Computed values

With r2SCAN+rVV10, we obtain for a neutral I vacancy in Ba2PdI2 (space group P-3m1) a vacancy-induced change in total magnetic moment of 1 μ_B.

With r2SCAN+rVV10, we obtain for a neutral copper vacancy (V_Cu) in GaInCu2Te2Se2 (space group C2) a vacancy-induced change in total magnetic moment of 0.00 μ_B.

With r²SCAN, we obtain for a neutral oxygen vacancy (V_O) in Ta8Ir8Sr15NaO48 (space group P1) a vacancy-induced change in total magnetic moment of 0.86 μ_B.

With r²SCAN, we obtain for a neutral Ga vacancy in FeGaBSe4 (space group I-4) a vacancy-induced change in total magnetic moment of 0.98 μ_B.

With HSE06, we obtain for a neutral oxygen vacancy (V_O) in 3R-ScAgO2 a vacancy-induced change in total magnetic moment of 0.00 μ_B.

Calculations on a neutral Zn vacancy in Zn2PbSi6As8 (space group P4332) with r²SCAN yield a vacancy-induced change in total magnetic moment of 0.00 μ_B.

Calculations on a neutral oxygen vacancy (V_O) in Ta2Ir2Sr3KO12 (space group P42/n) with r²SCAN yield a vacancy-induced change in total magnetic moment of 0.05 μ_B.

With r²SCAN, we obtain for a neutral oxygen vacancy (V_O) in PaBiK2O6 (space group P4/mmm) (remark: unsure) a vacancy-induced change in total magnetic moment of 0.00 μ_B.